ωB97X-D3(BJ) gives gaseous SiFClI2⁻ (doublet, anion of: chlorofluorodiiodosilane) a Si–F interatomic distance of 1.620 Å, a Si–Cl interatomic distance of 2.107 Å, a silicon–iodine distance (centre to ligand) of 2.649 Å, an angle Cl-Si-F of 102 deg, an angle Cl-Si-I of 101 deg and an angle F-Si-I of 97 deg.
transition-state theory with Eckart tunneling on PBE0-D3(BJ)//ωB97X-D3(BJ) predicts that the gas-phase reaction MoOF4 + Si(OH)(CH3)(OSiH3)2 → Mo(OSi(CH3)(OSiH3)2)(OH)F4 (second reactant: a molecular model of a silanol beside a methyl; surface modeled: a low-k organosilicate) (remark: not checked against measurements) has a common logarithm of the high-pressure limiting rate coefficient in cm³ molecule⁻¹ s⁻¹ at 100 °C of -27.0, a common logarithm of the high-pressure limiting rate coefficient in cm³ molecule⁻¹ s⁻¹ at 200 °C of -24.9, a common logarithm of the high-pressure limiting rate coefficient in cm³ molecule⁻¹ s⁻¹ at 300 °C of -23.4 and a common logarithm of the high-pressure limiting rate coefficient in cm³ molecule⁻¹ s⁻¹ at 400 °C of -22.4.
r2SCAN with half a core hole predicts that an O atom (neighbours Ga at 1.80 Å (which has 4 O), Ga at 1.96 Å (5 O), In at 2.05 Å (7 O)) in amorphous In-Ga mixed oxide with a molar In-to-Ga ratio of 1:1 (non-defective cell, melt-quench realization 1, spectrum broadened by 1 eV, photon energies calibrated using the experimental ZnO peak) (remark: not checked against measurements; a learned potential made the glass) has an O K-edge absorption cross section at the 1st of 4 peaks of 1.03 Mb, an O K-edge absorption cross section at the 2nd of 4 peaks of 0.77 Mb, an O K-edge XANES peak cross-section (peak 3 of 4) of 1.04 Mb and a σ_abs at the 4th of 4 O K-edge maxima of 0.56 Mb.
r2SCAN predicts that an O atom (bonded to 3 In and 1 Ga; 2.78 Å from the defect) at an O vacancy holding one H (charge +1; as H on metal; the missing O was bonded to 3 In and 1 Ga; nearest metals Ga at 1.7 Å, In at 2.2 Å, In at 2.5 Å, Ga at 3.3 Å and In at 3.4 Å) in amorphous In-Ga oxide (In:Ga = 3:1) (remark: such values missed their lab check; a learned potential made the glass) has an electric quadrupole coupling constant C_Q of the O-17 nucleus of 3.62 MHz and an asymmetry parameter of the nuclear quadrupole interaction of 0.16.
DD-r2SCAN predicts that In on Ga's site next to a vacancy of N in wurtzite GaN (P63mc) (net spin 0 μB at charge +1 and 1 μB at charge 0) has a (+1/0) thermodynamic transition level above the valence band edge of 3.24 eV and a (+1/0) thermodynamic transition level below the conduction band edge of 0.45 eV.
scalar-relativistic r2SCAN predicts that a single gas-phase pair of neutral H and W atoms (lowest electronic state found, positive when W carries the partial positive charge) has a permanent dipole moment (PDM) at R = 0.07 Å of 0.22 D, a permanent dipole moment (PDM) at R = 0.1 Å of 0.25 D, a permanent dipole moment (PDM) at R = 0.125 Å of 0.28 D, a permanent dipole moment (PDM) at R = 0.15 Å of 0.30 D, a permanent dipole moment (PDM) at R = 0.2 Å of 0.31 D and a permanent dipole moment (PDM) at R = 0.25 Å of 0.35 D.
HSE06 predicts that interstitial N in the stack W(110)/amorphous HfO2/W(110), with 6.2 additional O/nm² (1.3 Å from the outermost electrode layer at interface 1, areal density 8.8×10¹³ cm⁻²) (remark: one site in one model; includes a wider rearrangement of the stack; not checked against measurements) has a formation energy with E_F at the electrode Fermi level, relative to N2 molecules of -1.72 eV.
r2SCAN ΔSCF predicts that V_{In}-W_{In} in bixbyite In2O3 (charge 0, on the In site with 6 O at 2.18 Å and the In site with 6 O at 2.13 to 2.23 Å, atom: W with 6 O at 1.81 to 2.15 Å, part of the defect) (remark: such values missed their lab check, which had only other elements) has an initial-state component of the W 4f XPS chemical shift, referenced to tungsten substituting for indium in the +3 charge state of -1.17 eV.
scalar-relativistic r2SCAN gives a single gas-phase pair of neutral Ar and Os atoms (lowest state found, referenced to the free atoms) (remark: not checked against measurements) an interaction energy ΔE_int at 0.3 Å of 7907.4 eV, an interaction energy ΔE_int at 0.35 Å of 5293.9 eV, an interaction energy ΔE_int at 0.4 Å of 3655.6 eV, an interaction energy ΔE_int at 0.45 Å of 2572.6 eV, an interaction energy ΔE_int at 0.5 Å of 1851.0 eV and an interaction energy ΔE_int at 0.6 Å of 1026.0 eV.
ωB97M-V//PBE0-D3(BJ) predicts that the gas-phase reaction Hf(OiPr)4 + HF → HfF(OiPr)3 + iPrOH (remark: not checked against measurements; the reactants first form a complex; the barrier from the reactants' complex may be much higher) has a ΔH^‡ at 298 K for one step, referenced to isolated reactants of -46.9 kJ mol⁻¹, a one-step Gibbs free energy barrier at 298 K and 1 bar relative to the separated reactants of 4 kJ mol⁻¹, a one-step Gibbs free energy barrier at 500 K and 1 bar relative to the separated reactants of 40 kJ mol⁻¹ and a one-step Gibbs free energy barrier at 700 K and 1 bar relative to the separated reactants of 75 kJ mol⁻¹.
rev-vdW-DF2 on r2SCAN+rVV10 geometries predicts that one Na atom on free-standing pristine monolayer 1H-MoS2, at 4% biaxial tension (remark: the same calculation in r2SCAN+rVV10 missed its lab check) has a maximum binding energy over all sites, relative to the free atom (positive = bound) of 1.79 eV and an E_TS (through-sheet penetration, free atom = 0) of 3.79 eV.
rev-vdW-DF2//r2SCAN+rVV10 gives the reaction Ru(chd)(CO)3 → Ru(chd)(CO)2* + CO (Ru(chd)(CO)3 = tricarbonyl(1,3-cyclohexadiene)ruthenium) on amorphous SiO2 with 4.1 OH per 100 Å² of surface (1.45 nm² supercell) (remark: not checked against measurements; one patch of a glass that a learned potential made; the slab has a lower form) an energy of the adsorbed products relative to the separated reactants of 0.85 eV, an E(separated products) − E(separated reactants) of 0.96 eV and an energy cost of desorbing the volatile by-product of 0.11 eV.
PBEsol gives Ti-doped zinc-blende Zn0.67Mg0.33O (2.08% of cation sites) with 2.08% compensating cation vacancies (cell and ions relaxed to zero stress, single Zn30Mg16TiO48 SQS cell) (remark: not checked against measurements) a ΔE vs. wurtzite (B4) of 30.5 meV per formula unit.
PBEsol gives P at the Σ3 (112)[1-10] symmetric tilt grain boundary in fcc Ir (one solute atom per 0.72 nm²) (remark: only its sign in r2SCAN was checked against measurements) a change in ideal work of separation per segregant atom, Rice-Wang thermodynamic model, segregant at its most favourable site on either fracture surface (negative if embrittling) of -2.57 eV.
r2SCAN with HSE06 band edges predicts that W_{Al} in InAl7N8 (Cm) (ordered alloy, Wyckoff position 4b coordinated by 4 N atoms at 1.90 Å on average, using elemental reservoirs) (remark: not checked against measurements) has a defect formation energy with E_F halfway between the VBM and CBM of 4.57 eV and an energetically most favorable charge state, Fermi level halfway between VBM and CBM of 2 e.
HSE06 predicts that Mg on Al's site next to interstitial H in alpha-Al2O3 (R-3c) (charge +2, spin 1, about C1 symmetry, nucleus: O with 4 Al at 1.88 to 2.03 Å, 4.47 Å from the atom with the most spin) has a smallest-magnitude principal value of the ¹⁷O hyperfine tensor of 1.63 MHz, a ¹⁷O principal hyperfine coupling constant (middle by magnitude) of 1.80 MHz, a ¹⁷O A-tensor eigenvalue of largest magnitude of -39.1 MHz and a core correction A_1c to the ¹⁷O Fermi-contact hyperfine coupling of 11.3 MHz.
LAK on r2SCAN geometries gives an O atom (bonded to 2 In and 1 Zn; 3.09 Å from the defect) at an O vacancy holding two H (charge +2; as one H on metal and a hydroxyl; the missing O was bonded to 4 In; nearest metals In at 2.0 Å, In at 2.2 Å, In at 2.3 Å, In at 2.5 Å and Ga at 3.5 Å) in amorphous In-Ga-Zn oxide (In:Ga:Zn = 3:1:2) (remark: such values missed their lab check; a learned potential made the glass; includes a lasting rearrangement of the glass) an electric quadrupole coupling constant C_Q of the O-17 nucleus of 5.05 MHz.
r2SCAN+rVV10 predicts that the reaction C=C + H2O → C(OH)-CH of one molecule with one C=C bond in hydrogenated amorphous carbon (a-C:H, 36 at.% H, C96H54 cell) (at one 1.33 Å bond picked as typical, with the attacked C bonded to 3 C, and the double bond's other C to 3 C at angles of 108° and 125° to the bond, in the product) (remark: the glass is a bond-switching model) has a distance from the attacked C to the double bond's other C of 1.53 Å, a C–O_mol distance at the attacked C of 1.45 Å, an O–H distance (O from the molecule, H the transferred atom) of 2.11 Å and a distance from the double bond's other C to the transferred H of 1.07 Å.
PBEsol on r2SCAN+rVV10 geometries gives a free-standing (101) film of 3 cation layers cut from tetragonal (P42/nmc) Hf0.5Zr0.5O2 (indexed on a 3.6 × 3.6 × 5.2 Å cell, Hf and Zr in alternate planes, with 4 × (O replaced by 2 F) on each face per 45 Å² cell) (remark: not checked against measurements) a parent bulk phase energy with the monoclinic (P21/c) bulk set to zero of 106.6 meV per cation.
r2SCAN gives NbNiSi (Pnma) (lattice constants ordered as b < a < c) an a of 6.215 Å, a lattice parameter b of 3.666 Å and a lattice constant c of 7.052 Å.
B2GP-PLYP-D3(BJ)//ωB97X-D3(BJ) predicts that dissociative electron ionisation of an isolated TeI2 molecule into TeI⁺, atomic iodine and 2 outgoing electrons (remark: not checked against measurements) has a thermochemical onset at 0 K of 9.87 eV.
DD-PBE0 gives an O vacancy holding one H in amorphous In-Zn oxide (In:Zn = 1:3) (mean over sites, Fermi level at the conduction band minimum, against ½O2 and ½H2) (remark: a learned potential made the glass; not checked against measurements; some of its traps are shallow in r2SCAN, and may ionise in a larger cell) an E_f (q = -1) of 4.60 eV.
B3LYP-D4/C-PCM predicts that the fourth transition state in the aqueous cleavage of the Si-N bond of Si(NH2)3-NHSi(CH3)3 (a cluster model of SiCN) by H3PO4 (3 further explicit waters, etchant at 1 mol/L, associative path; at this point: H transfer) has a Si–N(leaving group) distance of 1.793 Å and an imag. freq. (abs. value) of 928 cm-1.
PBEsol gives hydrogen diffusing interstitially in zinc-blende GaAs (path: the lowest for long-range travel, charge -1) (remark: the same calculation in r2SCAN missed its lab check) a migration volume (positive if pressure raises the barrier) of 0.8 Å3, a strain derivative of the migration barrier for biaxial strain in the (001) plane (tensile positive), minimum over orientations of -102 meV/%, a rate of change of the diffusion barrier with equibiaxial tensile strain in the (001) plane, highest value over orientations of 45 meV/%, a lower limit over orientations of the slope of hopping barrier versus tensile strain, uniaxial loading along [110] of -116 meV/% and a highest change in migration barrier per unit tensile strain over all orientations, uniaxial stress along [110] of 22 meV/%.
r2SCAN+rVV10//rev-vdW-DF2 predicts that the reaction MoO2Br2* → MoOBr2* + O* on Mo(110) precovered with 3.6 C2H5 per nm² (1.12 nm² cell) (remark: the same calculation in rev-vdW-DF2 missed its lab check on clean surfaces' barriers; the layer rearranges into a higher form than its reference, and a lower one may exist) has an apparent activation barrier, referenced to the gas-phase reactant of -5.26 eV and a change in transition-state energy from the clean surface, with both energies relative to the gas of 0.45 eV.
LAK on r2SCAN geometries predicts that an O atom (bonded to 4 Zn; 3.59 Å from the defect) at an O vacancy holding two H (charge +2; as one H on metal and a hydroxyl; the missing O was bonded to 1 Ga and 3 Zn; nearest metals Ga at 1.9 Å, Zn at 1.9 Å, Zn at 2.1 Å, Zn at 2.8 Å and Zn at 3.3 Å) in amorphous Ga-Zn oxide (Ga:Zn = 1:2) (remark: such values missed their lab check; a learned potential made the glass) has an electric quadrupole coupling constant C_Q of the O-17 nucleus of 1.75 MHz.
ωB97M-V//r2SCAN+rVV10 with a CCSD(T) cluster correction predicts that the reaction Cl* + GeH4 → H* + GeH3Cl on Si(100)-(2×1), with one Cl on each dimer atom (1.18 nm² cell) (remark: not checked against measurements) has an energy of the adsorbed products relative to the separated reactants of 0.12 eV and an E(separated products) − E(separated reactants) of 0.24 eV.
r2SCAN gives the Ag_Cu-C_i pair in Cu (Fm-3m) (108-site supercell, pair separation 2.16 Å, 4 common host neighbors, C coordinated by 5 Cu) a closest C-Cu contact of 1.85 Å.
optB88-vdW//rev-vdW-DF2 predicts that the (111) surface of Rh2Si (Pnma) (outer planes as cut: Rh/Si/Si/Rh at depths of 0.0/0.6/0.8/0.9 Å, axes: 5.5 × 3.9 × 7.4 Å) (remark: not checked against measurements) has a surface energy γ (at mid-range chemical potentials) of 2.0 J/m².
transition-state theory on r2SCAN+rVV10 gives the reaction N-AlMe(OiPr)* + H → N-AlMe* + iPrOH (ligand's removal by a hydrogen atom; following N-H* + AlMe2(OiPr) → N-AlMe(OiPr)* + CH4; the grafted Al is bonded to one N and one NH2 of the surface) on AlN(10-10), with one NH2 on each top Al and one H on each top N (0.93 nm² cell) (remark: not checked against measurements; the products lie above the transition state) a log10 of the rate in s⁻¹ per unoccupied site for gas-phase reactant at 1 Torr crossing the barrier at 100 °C of -1.1, a log10 of the rate in s⁻¹ per unoccupied site for gas-phase reactant at 1 Torr crossing the barrier at 200 °C of 0.1, a log10 of the rate in s⁻¹ per unoccupied site for gas-phase reactant at 1 Torr crossing the barrier at 300 °C of 0.9, a log10 of the rate in s⁻¹ per unoccupied site for gas-phase reactant at 1 Torr crossing the barrier at 400 °C of 1.4, a log₁₀ of the first-order rate constant for reaction from the adsorbed state, in s⁻¹, at 100 °C of 3.7 and a log₁₀ of the first-order rate constant for reaction from the adsorbed state, in s⁻¹, at 200 °C of 5.6.
r2SCAN+rVV10 predicts that antipolar orthorhombic (Pbca) Hf0.5Zr0.5O2 with Si on 6.25% of the cation sites (clamped to the polar phase's (001) plane at -2% biaxial strain, in its own lowest orientation, one quasi-random Hf15Zr15Si2O64 cell) has an effective CN of Si of 4.7, a mean bond length around Si of 1.758 Å, an effective CN of Hf of 6.7, a mean bond length around Hf of 2.124 Å, an effective CN of Zr of 6.7 and a mean bond length around Zr of 2.136 Å.
RPBE//rev-vdW-DF2 predicts that Al(CH3) on the Al-terminated (110) surface of Al3Ti (remark: the same calculation in rev-vdW-DF2 missed its lab check) has an E_f [reference phases: Al(s), CH4(g), H2(g)] of 0.24 eV.